When Pd3AgSn2Sb6 (palladium silver tin antimonide) (R-3, rhombohedral) is calculated with BEEF-vdW, the average volume per atom is 25.2 Å^3/atom.

We ran DFT (r2SCAN) on TaNb6WC4 (P3m1) (+1% biaxial strain in the (0001) plane) and found that its average volume per atom is 14.1 Å^3/atom.